First-principles data

Q: What does SevenNet-l3i5 (machine-learned potential) give for LuAlSi (I41md)?
A: The volume is 19.5 Å³/atom.